Simulation summary

Task: estimate the transition-state theory on rev-vdW-DF2//r2SCAN+rVV10 result for the reaction AcOH → C2H3O2* + H* (by C-H scission; AcOH = acetic acid) on bare Cu(111) (0.88 nm² cell, gas at 10 Pa) (remark: this method missed its lab check on sticking probabilities; with estimated vibrations).
Answer: log10 of the first-order rate constant for reaction of the adsorbed species, in s⁻¹, at 250 °C 1.4

Q: What does r2SCAN + Boltzmann transport with electron-phonon scattering give for CsCl-type FeTi (remark: this method missed its lab check)?
A: The resistivity due to electron-phonon scattering at 295 K is 6.86 μΩ cm and the electron mean free path at 295 K, ρλ/ρph is 31.6 nm.

Q: What does r2SCAN-D4//ωB97X-D3(BJ) give for the gas-phase dissociative electron attachment e⁻ + ZnCl(NEtMe) → Zn(NEtMe)⁻ + Cl (remark: not checked against measurements)?
A: The minimum energy thermochemically required for the reaction at 0 K is 3.27 eV.

Q: What does detailed balance with unit sticking on r2SCAN+rVV10//rev-vdW-DF2 give for adsorbed MoOI₃ on Mo(110) (remark: the same calculation in rev-vdW-DF2 missed its lab check on binding energies; some starts fell apart, so it may be short-lived)?
A: The base-10 logarithm of the desorption rate constant in s⁻¹ at 200 °C is -60.1, the base-10 logarithm of the desorption rate constant in s⁻¹ at 300 °C is -46.3 and the base-10 logarithm of the desorption rate constant in s⁻¹ at 400 °C is -36.6.

Q: What does HSE06 give for a Pb_Si center in low quartz (SiO₂) (spin-polarized, total moment 0 μB at charge state 0 and 1 μB at charge state -1) (remark: such barriers missed their lab check, and real ones can be far lower)?
A: The classical barrier for electron capture at charge state 0 (configuration-coordinate diagram) is 1.31 eV, the Marcus barrier for electron capture in charge state 0 is 0.48 eV and the Marcus-theory energy barrier to hole capture, initial charge -1 is 1.90 eV.

Q: What does r2SCAN+rVV10 give for the reaction Ge (second layer) + Si (top layer) → Ge (top layer) + Si (second layer) (direct exchange between the top two layers; the two bonded atoms swap places directly, with no adatom or vacancy to help) on Si(001)-(2×1):Cl at an in-plane strain of +3.0% (2.51 nm² slab cell)?
A: The zero-point correction to the activation barrier is -0.05 eV and the ΔE_ZPE of the reaction is 0.00 eV.

Task: estimate the PBEsol result for the band of the bend of NH bonded to two Si (the lower in wavenumber of 2 such; one mode per cell) at the reacting site before the step N-H* + Hf(NMe2)4 → N-Hf(NMe2)3* + HNMe2 on β-phase Si₃N₄ (0001) surface with areal densities of 6.0 NH₂/nm² and 6.0 NH/nm² (lateral cell size 1.5 nm²) (remark: not checked against measurements).
Answer: infrared band strength per cell for out-of-plane polarisation 3.3 km/mol

Task: estimate the rev-vdW-DF2 result for CH₃NC(CH₃)NCH₂ adsorbed on the (010) surface of ScSi with mixed Sc/Si termination (lattice parameters c < a < b) (remark: this method missed its lab check on binding energies; the program warned about an electronic state).
Answer: G_ads (harmonic), 10 Pa, 200 °C -1.88 eV, G_ads (harmonic), 10 Pa, 300 °C -1.59 eV and G_ads (harmonic), 10 Pa, 400 °C -1.29 eV

Q: What does ωB97M-V//ωB97X-D3(BJ) give for gaseous SnCl3(NiPr2) (name: trichloro(diisopropylamido)tin) (remark: not checked against measurements; the ion is at best metastable)?
A: The ionization energy (adiabatic) is 7.96 eV.

Q: What does r2SCAN+rVV10 give for 4L WSe₂ in the AbA/CaC/AcA/CbC configuration (stacking listed bottom to top, anions in uppercase) (remark: not checked against measurements)?
A: The vacuum-aligned VBM at Γ (upper-side vacuum) is -5.125 eV, the contribution of layer 1 from the bottom to the valence band maximum is 12 %, the contribution of layer 2 from the bottom to the valence band maximum is 38 %, the contribution of layer 3 from the bottom to the valence band maximum is 38 %, the contribution of layer 4 from the bottom to the valence band maximum is 12 % and the conduction-band minimum (CBM) located 0.53 of the way from Γ to K, measured from the upper-surface vacuum level is -3.850 eV.

Task: estimate the rev-vdW-DF2 result for adsorbed Ru(C₂H₄)Cl(CO)₃ on Ru(0001) (remark: a ligand is bound by another atom than usual; some starts fell apart, so it may be short-lived).
Answer: q_ads (Bader) -1.27 e, ΔΦ (after minus before adsorption) at one adsorbate per 1.59 nm² -0.13 eV and highest harmonic wavenumber of the adsorbate 3148 cm^-1

Task: estimate the HSE06 on r2SCAN geometries result for SiGe (F-43m) with P replacing 1.56% of the Ge atoms (3.7×10²⁰ cm⁻³) (ordered alloy, periodic dopants in charge state q = 0, undoped lattice parameters from r2SCAN, w/o SOC) (remark: not checked against measurements).
Answer: cell volume times rms matrix element of the dopant potential between conduction states separated by 0.57 Å⁻¹ and lying 0.04 eV from the band edge 16 eV Å³

Task: estimate the LDA result for TiO₂ in the anatase structure (epitaxial (001) film at +1% misfit strain, I41/amd symmetry, undistorted anatase axes with a ≤ b, single-domain state at 0 K, strain held fixed) (remark: the same calculation in r2SCAN+rVV10 missed its lab check).
Answer: effective out-of-plane k value over ±1 MV/cm 27.1, induced out-of-plane polarisation at a field of 1 MV/cm 2.31 μC cm⁻² and capacitive energy density at 1 MV/cm (E ⊥ film plane) 1.15 J/cm³

Task: estimate the r²SCAN result for cubic Ta (space group Im-3m) (under uniaxial tension along [221], all other stress components relaxed).
Answer: lowest normal-mode frequency of a small supercell at tensile strain ε = 17.5% (centre-of-mass translations omitted, negative for an unstable mode) 1.15 THz and lowest normal-mode frequency of a small supercell at tensile strain ε = 20% (centre-of-mass translations omitted, negative for an unstable mode) 0.62 THz

Q: What does PBEsol on r2SCAN+rVV10 geometries give for a short-circuited TiN(111)/Al₀.₆₇Sc₀.₃₃N(0001)/TiN(111) capacitor with a wurtzite film and Ti-terminated electrodes (8 cation planes thick, ordered alloy with zigzag chains of the rarer cation, rock-salt TiN strained to fit the film, abrupt single-domain model, with 1/3 N removed for each outermost cation at its top interface, at the bottom electrode) (remark: the same calculation in r2SCAN+rVV10 missed its lab check; the electrode is strained by up to 5.6%; a band edge may be pinned at the Fermi level; includes any change in the interface's bonding)?
A: The n-type Schottky barrier for P away from the electrode relative to P toward it is -1.07 eV.

Task: estimate the r2SCAN+rVV10 result for a shorted metal/Al₀.₇₅Sc₀.₂₅N/metal structure ((0001)-oriented wurtzite film, Hf(0001) electrodes) (8 cation planes thick, ordered alloy with zigzag chains of the rarer cation, hcp Hf strained to fit the film, single domain, at the interface that the polarization points away from) (remark: not checked against measurements; an interface reacted).
Answer: areal density of Sc(film)–Hf(electrode) contacts 8.4 per nm², closest Sc(film)···Hf(electrode) contact 2.96 angstrom and mean contact distance between the film's scandium and the electrode's hafnium atoms 3.00 angstrom